Calculated properties

r2SCAN meta-GGA predicts that GdMoO₄Br (P1̄) has an E_f of -2.61 eV atom⁻¹.

r2SCAN+rVV10 predicts that NaZn(OH)3 (P42bc) has an E_f of -1.40 eV atom⁻¹.

r2SCAN+rVV10 predicts that SrNi2Si (Pmmn) has an E_f of -0.50 eV atom⁻¹.

r2SCAN+rVV10 gives Ga₂Ge₂O₇ (C2/c) an E_f of -1.95 eV atom⁻¹.

HSE06+D3 gives ZrP₂O₆F₂ (P3̄m1) an E_f of -2.88 eV atom⁻¹.

r2SCAN+rVV10 predicts that Ba2Cu2ThSe5 (C2/m) has an E_f of -1.68 eV atom⁻¹.

r2SCAN+rVV10 gives CsDy2Cl7 (Pnma) an E_f of -2.70 eV atom⁻¹.

r2SCAN+U gives chromium(III) tantalate (C2/m) an E_f of -2.86 eV atom⁻¹.

r2SCAN+rVV10 gives BaYAgTe₃ (Cmcm) an E_f of -1.49 eV atom⁻¹.

r2SCAN+rVV10 predicts that MnIr₂ (Cm) has an E_f of -0.28 eV atom⁻¹.

r2SCAN+rVV10 predicts that Cu₂MgGeSe₄ (I4̄2m) has an E_f of -0.57 eV atom⁻¹.

r2SCAN meta-GGA gives NbV₂P (Cmcm) an E_f of -0.79 eV atom⁻¹.

r2SCAN meta-GGA gives Fe₃CoB₄ (Pm) an E_f of -0.24 eV atom⁻¹.

r2SCAN meta-GGA predicts that Y₁₆Mg₃Ni₄Al (R3m) has an E_f of -0.22 eV atom⁻¹.

r2SCAN meta-GGA predicts that SrCaPb₂O₆ (Pmc2₁) has an E_f of -1.93 eV atom⁻¹.

r2SCAN meta-GGA gives Nd6TbTe8 (Fm-3m) an E_f of -1.71 eV atom⁻¹.